Computed values

compound	symmetry	system	theory	remark	result
P-3m1 Pt2Al3(01-12) roughened by 0.5 monolayer of its own atoms on random lattice sites	-	mean over 2 configurations, 151 Å² surface unit cell	PBEsol + spin-orbit coupling + Boltzmann transport	the same calculation in r2SCAN missed its lab check on pure metals	surface diffuseness 1 − p (0 = fully specular) 0.826; thickness-normalized surface resistivity contribution, Δρ·t per surface, thick film, current-direction average 24.67 μΩ cm nm; (ρ$_{film}$ − ρ$_{0}$)·t/2 for a thick film with two identical surfaces, j ∥ [2$\bar{1}$$\bar{1}$0] 18.71 μΩ cm nm; (ρ$_{film}$ − ρ$_{0}$)·t/2 for a thick film with two identical surfaces, j ∥ [01$\bar{1}$$\bar{1}$] 30.66 μΩ cm nm
amorphous In-Ga-Zn oxide (In:Ga:Zn = 2:1:2)	-	Ga atom (bonded to 5 O; 3.49 Å from the defect) at an O vacancy holding two H (charge +2; as one H on metal and a hydroxyl; the missing O was bonded to 2 In, 1 Ga and 1 Zn; nearest metals Zn at 1.9 Å, In at 2.2 Å, Ga at 2.4 Å, In at 2.6 Å and Zn at 3.2 Å)	r²SCAN	not checked against measurements; a learned potential made the glass; without the cell's charged background, about 0.2 eV higher per unit of positive charge; with the core hole its sign may differ	initial-state Ga 1s binding energy relative to the average for gallium in the defect-free film 0.19 eV; initial-state Ga 1s core-level shift (CLS) from the same atom's binding energy in the pristine structure -0.01 eV
process SiF$_{2}$(SiH$_{3}$)$_{2}$ + H$_{2}$O → SiF$_{2}$(OH)(SiH$_{3}$) + SiH$_{4}$ in the aqueous phase	-	1 mol dm⁻³ in pure water, undissociated forms, no explicit solvent	DLPNO-CCSD(T)/CBS//B3LYP-D4 plus ωB97M-V/SMD solvation	checked against only a few measurements	reaction free energy at 25 °C -129.5 kJ/mol
wurtzite GaN	-	interstitial nickel atom ($\mathrm{Ni_{i}}$), charge +2, spin 1, about C3v symmetry, nucleus: N with 4 Ga at 2.01 to 2.06 Å and 1 Ni at 2.08 Å, 2.08 Å from the atom with the most spin, mean of 3 alike	HSE06	-	p-projected spin magnetization within the atom's PAW sphere 0.039 electrons
amorphous In$_{2}$O$_{3}$	-	O atom (bonded to 3 In at 2.12 to 2.26 Å), quenched sample no. 3, free of defects	r2SCAN with semicore states	such values missed their lab check; a learned potential made the glass; the sign means little, as η is near 1	¹⁷O C_Q 1.70 MHz
In-Ga-Zn oxide (amorphous, 3:1:1 metal atomic ratio)	-	O atom (bonded to 3 Ga; 3.03 Å from the defect) at an O vacancy (charge 0; the missing O was bonded to 2 In and 2 Zn; nearest metals In at 1.7 Å, Zn at 2.1 Å, In at 2.2 Å, Zn at 2.6 Å and Ga at 3.2 Å)	r²SCAN	not checked against measurements; a learned potential made the glass; with the core hole its sign may differ	initial-state O 1s binding energy relative to the average for oxygen in the defect-free film 0.85 eV; initial-state O 1s core-level shift (CLS) from the same atom's binding energy in the pristine structure 0.12 eV
O atom elimination from CrO$_{2}$(NH$_{2}$)$_{2}$ upon gas-phase electron capture to leave the CrO(NH$_{2}$)$_{2}$⁻ anion	-	-	ωB97M-V//ωB97X-D3(BJ)	not checked against measurements; unsure, as CCSD(T) disagrees; the double hybrid and the other functionals disagree; a structure keeps a stray imaginary mode	minimum energy thermochemically required for the reaction at 0 K 2.86 eV
uncovered (0001) face of ruthenium	-	C atom (in CH3Cl2Si; bonded to 3 H and Si) of reacted SiMeCl3 (split into CH3Cl2Si (on Ru) and Cl (on Ru)), at a coverage of 0.99/nm²	r2SCAN on r2SCAN+rVV10 geometries	other products may be lower	ground-state Bader charge of C -0.73 e; Q$_{Bader}$ of C (final state, incl. core-hole charge) -1.40 e; ΔN$_{Bader}$ of the adsorbate (core-hole state minus ground state, overestimates charge transfer) 0.72
self-trapped holes (a peroxide at charge +2) in amorphous In-Ga oxide (In:Ga = 2:1)	-	on atoms within a few Å of an O site at the top of the valence band, originally bonded to Ga at 1.86 Å, Ga at 1.87 Å, In at 2.15 Å	DD-PBE0	a learned potential made the glass; not checked against measurements, and a related check on crystals missed; one site in one model	(0/2+) CTL below the CBM 1.65 eV; (0/2+) CTL above the VBM 1.64 eV
H-covered Si(001)-2×1 with unrebonded SB steps	-	reaction H* + H* → H2(g) (recombinative desorption) at two neighbouring atoms of a step's edge (Si-H and Si-H), 4.73 nm² cell	RPBE//r2SCAN+rVV10	r2SCAN+rVV10 missed its lab check on barriers; a spin crossing wasn't calculated	activation energy barrier (E$_{a}$) 2.28 eV; overall reaction barrier, maximum energy rise from any state to a subsequent state, including product desorption 2.28 eV
amorphous In-Ga-Zn oxide (In:Ga:Zn = 4:2:3)	-	Zn atom (bonded to 4 O; 3.28 Å from the defect) at an O vacancy holding two H (charge +2; as one H on metal and a hydroxyl; the missing O was bonded to 4 In; nearest metals In at 2.1 Å, In at 2.3 Å, In at 2.6 Å, In at 2.6 Å and In at 3.3 Å)	HSE06 on r2SCAN geometries	such values missed their lab check; a learned potential made the glass	nuclear quadrupole coupling constant C_Q of ⁶⁷Zn -19.5 MHz
cell of 16 MgO formula units in the NaCl structure with 1 Be substituting for Mg	-	(001) epi layer, fully strained to VN, sp. gr. C1m1	r2SCAN+rVV10	not checked against measurements	normalized projection of the VBM onto O atoms 0.98; O character of the CBM 0.50; Mg character of the CBM 0.43; Be character of the CBM 0.07
In-Ga-Zn oxide (amorphous, 4:1:1 metal atomic ratio)	-	O atom (bonded to 1 In, 1 Ga and 1 Zn; 3.66 Å from the defect) at an O vacancy (charge 0; the missing O was bonded to 1 In, 1 Ga and 2 Zn; nearest metals Ga at 1.6 Å, In at 1.7 Å, Zn at 2.4 Å, Zn at 2.5 Å and Zn at 3.5 Å)	LAK on r2SCAN geometries	such values missed their lab check; a learned potential made the glass	¹⁷O C_Q 5.10 MHz
single gas-phase pair of neutral Zn and Nb atoms	-	best candidate found for the electronic ground state	scalar-relativistic r2SCAN	-	highest occupied orbital eigenvalue ε$_{H}$ at 1.3 Å -3.55 eV; highest occupied orbital eigenvalue ε$_{H}$ at 1.4 Å -4.03 eV; highest occupied orbital eigenvalue ε$_{H}$ at 1.5 Å -4.02 eV; highest occupied orbital eigenvalue ε$_{H}$ at 1.6 Å -4.03 eV; highest occupied orbital eigenvalue ε$_{H}$ at 1.8 Å -3.69 eV; highest occupied orbital eigenvalue ε$_{H}$ at 2 Å -3.50 eV
substitutional B on the Se site in freestanding 2H-WSe$_{2}$ monolayer	-	-	HSE06	such sites, shapes and spins missed their lab check	total spin moment, charge state -1 0.0 μB; shortest B–W bond length, charge state -1 2.13 Å; net Bader charge of B in the -1 charge state -0.43 e
amorphous WO3 with 4.1 OH per nm² (a model of tungsten's native oxide) versus methylated amorphous SiO2 (a model of SiOCH), with 2.8 Si-CH3 and 1.4 OH per nm²	-	initial uptake of bis(ethylcyclopentadienyl)ruthenium after the inhibitor bis(dimethylamino)dimethylsilane (100 Pa; a layer with a one-molecule gap in each cell wherever it stays, which leaves SiOCH with none), precursor at 10 Pa	transition-state theory on r2SCAN+rVV10 (no better than guessing on published processes)	this method missed its lab check on sticking probabilities; first steps on ideal surfaces, not a film's selectivity; one patch of a glass that a learned potential made; the limits are for a further step that takes 1 s or no time; the slab may have a lower form; this approach missed its lab check on selectivity; uptake on SiOCH may be too high; uptake on oxidised W is rough	lower limit of log10(uptake rate on oxidized W / uptake rate on SiOCH) at 150 °C 3.3; log10 of the oxidized-W/SiOCH uptake rate ratio, upper limit, at 150 °C 7.3
reaction of aqueous [Ag(H$_{2}$O)$_{5}$]⁺ with I⁻ yielding dissolved [AgI(H$_{2}$O)] plus 4 H$_{2}$O	-	-	PBE0-D3(BJ)/SMD//B3LYP-D4 with no outer waters	the same calculation in ωB97M-V/SMD missed its lab check; the method's mean absolute error on like measurements is 8.8 log units; a structure keeps a stray imaginary mode	log10 of the stability constant at 25 °C 15.7
polar orthorhombic Hf$_{0.5}$Zr$_{0.5}$O$_{2}$ (space group 29) with a cation-site Sn fraction of 12.5%	-	no applied stress, random alloy modelled by one Hf$_{14}$Zr$_{14}$Sn$_{4}$O$_{64}$ SQS, single-domain, axis convention: 1 the longest axis, 3 parallel to P on the fluorite-referenced branch	r2SCAN+rVV10	-	clamped-ion piezoelectric stress constant e33 0.60 C m⁻²; internal-strain contribution to the piezoelectric constant e33 -2.82 C m⁻²; frozen-ion elastic constant C33 437 GPa
gaseous MgCl(OEt)	-	name: chloro(ethoxo)magnesium	ωB97X-D3(BJ)	-	net atomic charge of magnesium in the Hirshfeld scheme 0.76 e; net atomic charge of chlorine in the Hirshfeld scheme -0.36 e; Hirshfeld charge of the OEt ligand -0.39 e
monoclinic Hf$_{0.5}$Zr$_{0.5}$O$_{2}$, space group P21/c, with Ti substituted on 12.5% of the cation sublattice	-	in-plane lattice fixed to the polar phase's (111) plane at 0% biaxial strain, most stable orientation of this phase, one Hf$_{14}$Zr$_{14}$Ti$_{4}$O$_{64}$ special quasirandom structure	PBEsol	not checked against measurements; the monoclinic phase is strongly distorted	mean static dielectric constant at fixed strain 29.5; static relative permittivity perpendicular to the film, strain fixed, long axis ~55° and twofold axis ~55° from the normal, normal in its acute angle 26.5; ⟨ε$_{∞}$⟩ 5.35; lowest principal low-frequency permittivity at constant strain, electronic plus ionic 18.6; middle principal static relative permittivity at fixed strain 29.7; maximum principal value of the clamped static dielectric tensor (constant strain) 40.2
ilmenite modification of CdZrO$_{3}$	-	at zero stress	PBEsol	not checked against measurements; the ilmenite-type cell's phonons weren't tested	E$_{rel}$ (perovskite reference) -19.5 meV per formula unit
HCHO adsorbed on the silicon-terminated (021) face of the C49 polymorph of TiSi$_{2}$ (a axis shortest, b axis longest)	-	-	detailed balance with unit sticking on r2SCAN+rVV10//rev-vdW-DF2	the same calculation in rev-vdW-DF2 missed its lab check on binding energies; the surface itself rearranges	log10 of the rate constant for desorption in s⁻¹ at 200 °C -4.0; log10 of the rate constant for desorption in s⁻¹ at 300 °C -0.2; log10 of the rate constant for desorption in s⁻¹ at 400 °C 2.3
3C-SiC	F$\bar{4}$3m	potassium incorporated on the silicon sublattice ($\mathrm{K_{Si}}$), μ$_{i}$ = μ$_{i}$(pure element) for every species	rev-vdW-DF2 with HSE06 band edges	not converged with the cell's size; not checked against measurements	E$_{form}$ (E$_{F}$ at midgap) 9.71 eV; thermodynamically stable charge state at E$_{F}$ = E$_{VBM}$ + E$_{g}$/2 0.00 e
hydroxylated monoclinic HfO2(-111), with 2.3 terminal OH and 2.3 bridging OH per nm²	-	band of the bend of OH bonded to Hf and Zn (the lower in wavenumber of 2 such; one mode per cell) at the reacting site after the step O-H* + ZnEt2 → O-ZnEt* + C2H6, 1.3 nm² cell	PBEsol	not checked against measurements; the product may have lower forms	infrared band strength per cell for out-of-plane polarisation 18 km/mol
gas-phase GeF(NH$_{2}$) fragmenting into Ge(NH$_{2}$) and atomic fluorine	-	-	ωB97M-V//ωB97X-D3(BJ)	not checked against measurements	bond dissociation energy at 0 K 5.51 eV
cubic Laves phase Al$_{2}$Y	-	r2SCAN lattice parameters and atomic positions	PBEsol + Boltzmann transport with a constant mean free path	the same calculation in r2SCAN missed its lab check	low-field ordinary Hall constant at 295 K (positive if hole-like) 2.16 ×10⁻¹⁰ m³/C
product-side complex on the gas-phase ligand-exchange pathway from TaI$_{5}$ + Al(CH$_{3}$)$_{3}$ to Ta(CH$_{3}$)I$_{4}$ + Al(CH$_{3}$)$_{2}$I	-	total electron spin 0	ωB97X-D3(BJ)	-	Ta–I distance (bond broken in the reaction) 2.88 Å; Mayer bond order (MBO) of the Ta–I bond cleaved during the reaction 0.72; Al–C distance (bond broken in the reaction) 3.93 Å; Mayer bond order (MBO) of the Al–C bond cleaved during the reaction 0.00; d(Ta–C) for the bond formed by the reaction 2.17 Å; Mayer bond order of the new Ta–C bond made by the reaction 1.14
thallium interstitial in hydrogenated SiCN glass, 39 at.% hydrogen	-	Fermi energy at midgap	DD-PBE0 on r2SCAN geometries	not checked against measurements; the glass is a bond-switching model	energetically favoured charge state 1 e
fcc Al(111) / Si-terminated fluorite NiSi2(111) junction	-	bottom layer named first, 13:7 surface-cell coincidence, residual strain ≤ 0.5%, close-packed rows at 5° to those of the preceding crystal	PBEsol	the same calculation in r2SCAN missed its lab check; an idealized interface	work of adhesion of NiSi$_{2}$ on Al 1.67 J/m^2
bare TiN(100) surface	-	reaction WCl5 → WCl4* + Cl* at a full inhibitor layer of acetic acid (bound by AcOH → C2H3O2* + ½ H2; 5.6 per nm²), 1.78 nm² supercell	optB88-vdW//r2SCAN+rVV10	not checked against measurements; a product has no bond to the surface, and might desorb	energy change of reaction from isolated reactants to adsorbed products 1.23 eV
α-cristobalite SiO$_{2}$(101) with 4.9 single Si-OH groups per nm²	-	reaction O-Mg(C5H5)* + H2O + H2O → O-Mg(OH)* + CpH + H2O (co-reactant's ligand exchange; following O-H* + MgCp2 → O-Mg(C5H5)* + CpH; the grafted Mg is bonded to one O and one OH of the surface), 1.63 nm² surface cell	ωB97M-V//r2SCAN+rVV10	not checked against measurements	co-adsorption energy of both molecules before reaction, negative if bound -1.88 eV; energy of reaction between isolated reactants and isolated products -0.06 eV; reaction energy to the adsorbed product state, referenced to the separated reactants, before desorption -1.58 eV; E(both gaseous products desorbed) − E(both adsorbed) 1.52 eV
cubic zinc-blende Al$_{0.67}$Sc$_{0.33}$N with 4.17% of the cations substituted by Gd	-	σ = 0, single SQS configuration, Al$_{30}$Sc$_{16}$Gd$_{2}$N$_{48}$	r2SCAN+rVV10	not checked against measurements	unit-cell edge length a 4.570 Å